Computed values

Calculations on Ti₃CoRh₂ [P4/mmm] with rev-vdW-DF2+SOC yield a density of states within about 0.2 eV of the Fermi energy of 1.211 states/eV per atom, a maximum site-projected spin moment of 0.722 μB and a maximum absolute local orbital moment of 0.034 μB.

Calculations on LaYSn2 [Amm2] with PBEsol+SOC yield a density of states within about 0.2 eV of the Fermi energy of 0.714 states/eV per atom and a mean Fermi velocity ⟨vF⟩ of 3.485 10⁵ m/s.

Calculations on FeSi (iron monosilicide) [Pm3̄m] (+2% biaxial strain in the (111) plane, other dimensions held) with HSE06 yield a density of states within about 0.2 eV of the Fermi energy of 0.050 states/eV per atom, a strain energy of 14.72 meV/atom and an average in-plane stress (tensile positive) of 11.09 GPa.

With PBEsol, we obtain for BaSbAs [P2₁/m] (remark: doubtful) a density of states within about 0.2 eV of the Fermi energy of 0.320 states/eV per atom.

With LDA, we obtain for BaIrNiAg [R3m] a density of states within about 0.2 eV of the Fermi energy of 0.728 states/eV per atom and a mean Fermi velocity ⟨vF⟩ of 2.216 10⁵ m/s.

Calculations on YPdSn [P6̄2m] (on the lattice of LaPdSn) with PBEsol yield a density of states within about 0.2 eV of the Fermi energy of 0.429 states/eV per atom.

With rVV10, we obtain for Ta₅Pb [Cmmm] a density of states within about 0.2 eV of the Fermi energy of 0.749 states/eV per atom.

Calculations on PtCu₂Al₄ [Cmmm] with LDA yield a density of states within about 0.2 eV of the Fermi energy of 0.182 states/eV per atom.

Calculations on hexagonal palladium monotelluride with HSE12 yield a density of states within about 0.2 eV of the Fermi energy of 0.371 states/eV per atom and a mean Fermi velocity ⟨vF⟩ of 7.184 10⁵ m/s.

With r²SCAN+rVV10, we obtain for Ti₂TaAl₅ [Pmm2] a density of states within about 0.2 eV of the Fermi energy of 0.426 states/eV per atom.

Calculations on Mg₃Sc [P6₃/mmc] with SCAN+rVV10 yield a density of states within about 0.2 eV of the Fermi energy of 0.895 states/eV per atom.

With WC, we obtain for Ti₃C [R3̄c] a density of states within about 0.2 eV of the Fermi energy of 0.844 states/eV per atom.

Calculations on NiAs-type titanium(II) sulfide with WC yield a density of states within about 0.2 eV of the Fermi energy of 0.641 states/eV per atom and a mean Fermi velocity ⟨vF⟩ of 2.720 10⁵ m/s.

With MS-PBEl, we obtain for Hf₃Ir₂Cu [P4/mmm] a density of states within about 0.2 eV of the Fermi energy of 0.629 states/eV per atom.

With r2SCAN, we obtain for C15 TiCo₂ (+5.4% shear strain between [001] and [110]) a density of states within about 0.2 eV of the Fermi energy of 1.342 states/eV per atom, a strain energy of 14.46 meV/atom and a shearing stress of 7.188 GPa.

With PBEsol, we obtain for LuAlSi₂ [P3̄m1] (remark: doubtful) a density of states within about 0.2 eV of the Fermi energy of 0.269 states/eV per atom.

Calculations on A15 niobium-germanium [Pm3̄n] (-0.75% uniaxial strain along [110]) with r2SCAN yield a density of states within about 0.2 eV of the Fermi energy of 1.226 states/eV per atom, a strain energy of -1.762 meV/atom and a uniaxial stress (+ tensile, − compressive) of -0.282 GPa.

Calculations on Ca₂Sn₂GeP [P4mm] with HSE06 yield a density of states within about 0.2 eV of the Fermi energy of 0.330 states/eV per atom.

With r2SCAN, we obtain for FeRh₂In [P4/mmm] (-4.5% uniaxial strain along [100], other dimensions held) a density of states within about 0.2 eV of the Fermi energy of 0.487 states/eV per atom, a mean Fermi velocity ⟨vF⟩ of 3.922 10⁵ m/s, a degree of spin polarisation around EF of -42.29 %, a maximum site-projected spin moment of 3.433 μB, a strain energy of 23.38 meV/atom and a uniaxial stress (+ tensile, − compressive) of -12.82 GPa.

Calculations on CuAl2-type Zr₂Ni with r2SCAN yield a density of states within about 0.2 eV of the Fermi energy of 0.942 states/eV per atom.

With PBEsol, we obtain for Ti₃TaIn₂C₂ [P3m1] a density of states within about 0.2 eV of the Fermi energy of 0.376 states/eV per atom, an isotropic shear modulus μ (Hill approximation) of 105.9 GPa, a polycrystalline Young's modulus (Hill) of 258.0 GPa, a stiffness matrix element C11 of 305.0 GPa, a stiffness matrix element C12 of 75.60 GPa and a stiffness matrix element C13 of 85.90 GPa.

Calculations on TaVMo₂ [Cmmm] with HISS yield a density of states within about 0.2 eV of the Fermi energy of 0.616 states/eV per atom and a mean Fermi velocity ⟨vF⟩ of 5.994 10⁵ m/s.

With PBEsol, we obtain for Sr2Ga2Al [Immm] a density of states within about 0.2 eV of the Fermi energy of 0.699 states/eV per atom, an isotropic shear modulus μ (Hill approximation) of 20.80 GPa, a polycrystalline Young's modulus (Hill) of 52.66 GPa, a Drude ħω_p (rms average over x, y and z) of 3.710 eV, a ρ × λ (directional average) of 18.39 10⁻¹⁶ Ω m² and a Voigt-Reuss-Hill Poisson ratio ν_VRH of 0.266.

With r²SCAN-L, we obtain for W₃Ru₅ [P6̄m2] a density of states within about 0.2 eV of the Fermi energy of 0.915 states/eV per atom.